DFT results

At the LAK level, O6 Ru1 Ti2 in P2_1/c, #14 shows a formation energy of -2.67 eV atom⁻¹.
At the r2SCAN+rVV10 level, an Au2 Cu1 Y1(010) slab in Pmmn, #59 shows a specific surface energy of 1.33 J m⁻².
At the r2SCAN level, a Pd4 Sb4 Ti1 Y3(100) slab in P-43m, #215 shows a specific surface energy of 1.04 J m⁻².
According to r2SCAN, Ac2 Mg1 O6 Ti1 in R-3, #148 has a ρ_calc of 8.14 g/cm^3, a formation energy with respect to competing phases of -58 meV/atom and an atomization energy per atom of 6.61 eV atom⁻¹.